Computed values

| compound | symmetry | system | theory | remark | result | lab value |
|---|---|---|---|---|---|---|
| (10-10)-oriented WZ InP surface | - | 10.7 Å thin film | HSE06@PBE | - | CBM depth below vacuum 3.70 eV | InP (cubic, F-43m): electron affinity = 4.4 eV |
| In4AlGaP4As2 | P2 | neutral As-on-P antisite, 24-atom cell, from the pure elements | PBEsol | - | formation enthalpy 0.11 eV | - |
| LaTiO3 | I4/mcm, No. 140 | - | PBE | - | E_f -3.23 eV atom⁻¹ | - |
| (100)-oriented RhNiAs surface | P4/nmm, No. 129 | 8.9 Å thin film | r2SCAN | doubtful: it includes the strain energy of another functional's geometry | surface energy per unit area 1.65 J/m^2 | - |
| (010)-oriented Ga surface | Cmce, No. 64 | 11.5 Å thin film | LDA | - | surface energy per unit area 1.16 J/m^2 | Ga (Cmce): mean surface energy = 0.77 J/m² (293 K) |
| (110)-oriented ordered Ge0.5Si0.5O2 surface | C2221, No. 20 | 10.2 Å thin film | PBE | - | surface energy per unit area 1.06 J/m^2 | - |
| nickeline (NiAs) | - | (11-20) slab, 3.6 Å thin film | PBE | - | E_vac − EF 4.62 eV | - |
| (010)-oriented In2GaP3 surface | Imm2, No. 44 | 6.1 Å thin film | HSE06@PBE | - | valence band maximum below the vacuum level 5.42 eV | - |
| ordered BaSi0.75Ge0.25O3 | P1, No. 1 | - | rigid-ion Morse (force field) | - | polycrystalline shear wave velocity 2.117 km/s; Debye temperature from elastic wave velocities 274.4 K | - |
| TiPtNiAl3 | Amm2 | - | PBEsol | - | density of states N(E) averaged over approximately EF ± 0.4 eV 0.534 states/eV per atom | - |
| α-TiBr3 | - | atomically thin sheet, 2 monolayers | r²SCAN+rVV10 | - | calculated bandgap energy 0.00 eV | - |
| (100)-oriented CeRu2Si2 surface | I4/mmm, No. 139 | 8.3 Å thin film | PBEsol | - | surface energy per unit area 2.28 J/m^2 | - |
| (10-10)-oriented hexagonal FeGe surface | - | 15.6 Å thin film | LDA | - | E_vac − EF 4.81 eV | - |
| ordered Ba0.25Sr0.75 | Fm-3m, No. 225 | neutral Ba self-interstitial (Ba_i), 32-atom supercell | PBEsol | - | density of states N(E) averaged over approximately EF ± 0.4 eV 1.345 states/eV per atom | - |
| InAl2N3 | P3m1 | neutral N vacancy (site 3 of 6), 48-atom cell | r2SCAN | doubtful | total magnetization of the cell 0.250 Bohr magnetons; largest local magnetic moment (spin contribution) 0.011 Bohr magnetons | - |
| InSe | R3m, No. 160 | atomically thin sheet, 1 ML | optB88-vdW | - | cleavage energy 0.28 J/m^2 | - |
| (11-20)-oriented A-type Y2O3 surface | - | 5.5 Å thin film | HSE06@PBE | - | calculated Eg^dir 3.756 eV | bulk Y2O3 (cubic, Ia-3): band gap = 5.6 eV |
| (11-20)-oriented ordered Cd0.5Zn0.5S surface | P3m1, No. 156 | 3.9 Å thin film | revPBE | doubtful: it includes the strain energy of another functional's geometry | surface energy per unit area 0.24 J/m^2 | - |
| GeSi2 | Cm, No. 8 | neutral vacant Si site (Va_Si) (site 8 of 8), Ge-rich case, periodic cell with 36 atoms | PBEsol | doubtful | formation enthalpy 2.73 eV | - |
| Mo6IrPt | Pm-3, No. 200 | neutral vacant Mo site (Va_Mo), 32-atom supercell | PBEsol | - | avg. 1NN radial relaxation around the defect (+ outward, − inward) -0.053 angstrom; maximum atomic displacement in the host lattice 0.162 angstrom | - |
| Si3C2Ge | P3m1 | neutral Ge-on-C antisite (site 2 of 2), 24-atom cell | PBEsol | - | density of states N(E) averaged over approximately EF ± 0.4 eV 0.207 states/eV per atom | - |
| WMoSe4 | Pmmn | sheet, 3 layers | rev-vdW-DF2 | - | CBM depth below vacuum 4.18 eV | - |
| (11-20)-oriented CoAl3 surface | R-3m, No. 166 | 8.4 Å thin film | PBEsol | - | surface energy per unit area 1.60 J/m^2 | - |
| vacancy-ordered double perovskite Cs2PtCl6 | Fm-3m | neutral Pt vacancy, 36-atom cell | PBEsol | - | total magnetization of the cell 4 Bohr magnetons | - |
| GaTe | - | atomically thin sheet | r2SCAN | - | CBM depth below vacuum 3.71 eV | - |
| (110)-oriented rutile TiO2 surface | P42/mnm, No. 136 | 9.7 Å thin film | PBEsol | - | surface energy per unit area 0.85 J/m^2 | TiO2 (rutile, P42/mnm): mean surface energy = 2.2 J/m² (calorimetry) |
| HfSn2GeO8 | Immm, No. 71 | Al at the Sn position (Al_Sn), 1 in every 4 substituted | PET-OMat-S (machine-learned potential) | - | substitution energy -1.29 eV | - |
| TiMoSe4 | Pmma, No. 51 | atomically thin sheet, 1 ML | PBE+D3(BJ) | - | average nearest-neighbor distance 2.534 angstrom; separation of the outermost nuclei along the surface normal 3.342 angstrom; lattice parameter a 3.332 angstrom; unit cell dimension b 5.852 angstrom | - |
| (100)-oriented NiFe surface | C2/m, No. 12 | 8.2 Å thin film | LDA | - | net magnetization 1.73 Bohr magnetons per atom | - |
| CsGaS2-mC16 | C2/c | (001) surface, 13.8 Å film | HSE06@PBE | - | calculated Eg^dir 3.679 eV | - |
| MgC2 | I4/mmm | (001) surface, 8.4 Å film | PBE | - | CBM depth below vacuum 4.12 eV | - |
| In2GaPAs2 | P3m1 | (11-20) surface, 6.3 Å film | PBE | - | average nearest-neighbor distance 2.529 angstrom; slab thickness d between the centres of the outermost atoms 4.932 angstrom; closest atom–atom distance 2.384 angstrom | - |